Simulation summary

Within PET-OMat-S+D3(BJ) (machine-learned potential), a neutral B-on-N antisite defect (next to 1 Al and 3 B) in trigonal Al1 B1 N2 in P3m1, No. 156 (36-atom simulation cell, with respect to the elemental phases) is found to have a formation energy of 5.00 eV.
A neutral Ga-on-Al antisite defect (site 1 of 3) in trigonal Al3 Ga2 In1 N6 in P3m1, No. 156 (36-atom simulation cell, with respect to the elemental phases) was studied in LDA (remark: doubtful: it includes the strain energy of another functional's geometry), where its formation energy equals 1.74 eV.
A neutral S vacancy in FeS in P4/nmm (32-atom cell, Fe-rich) was studied in vdW-DF-cx (remark: doubtful: it includes the strain energy of another functional's geometry), where its formation energy equals 3.17 eV.
Within LDA, a neutral vacant Mo site in hexagonal Mo1 S2 Se2 W1 in P$\bar{6}$m2, No. 187 (24-atom simulation cell, with respect to the elemental phases) (remark: doubtful: it includes the strain energy of another functional's geometry) is found to have a formation energy of 6.99 eV.
A neutral Zn-on-Te antisite in Zn2TeSe in P-4m2 (32-atom cell, from the pure elements) was studied in revPBE+D3(BJ) (remark: doubtful: it includes the strain energy of another functional's geometry), where its formation energy equals 2.70 eV.
Within SevenNet-l3i5 (machine-learned potential), a neutral native Sn interstitial in rhombohedral Ge1 S1 Se1 Sn1 in R3m, No. 160 (28-atom simulation cell, with respect to the elemental phases) is found to have a formation energy of 1.56 eV.
Within GGA-PBEsol, a neutral W vacancy in TaW2N3 in P-6m2 (24-atom cell, from the pure elements) (remark: doubtful: it includes the strain energy of another functional's geometry) is found to have a formation energy of -1.22 eV.
A neutral vacant P site in hexagonal Mo1 Ni1 P2 in P6$_{3}$/mmc, No. 194 (32-atom simulation cell, with respect to the elemental phases) was studied in GGA-PBE, where its formation energy equals 2.13 eV.
A neutral vacant Se site (site 2 of 3) in trigonal Hf1 S1 Se3 Sn1 in P3m1, No. 156 (24-atom simulation cell, with respect to the elemental phases) was studied in revTPSS (remark: doubtful: it includes the strain energy of another functional's geometry), where its formation energy equals 1.38 eV.
A neutral N interstitial defect in hexagonal Al1 Ti1 in P$\bar{6}$m2, No. 187 (36-atom supercell, Ti-rich conditions) was studied in r²SCAN, where its formation energy equals -2.12 eV.
A neutral vacant Si site (next to 2 Ge and 2 Si) in monoclinic Ge1 Si2 in C2/m, No. 12 (36-atom supercell, Ge-rich conditions) was studied in GGA-PBE, where its formation energy equals 2.98 eV.
Within BLYP, a neutral Ti-on-Mg antisite defect (site 2 of 2) in rhombohedral Ge1 Mg2 O6 Ti1 in R3, No. 146 (40-atom simulation cell, with respect to the elemental phases) (remark: doubtful: it includes the strain energy of another functional's geometry) is found to have a formation energy of 1.15 eV.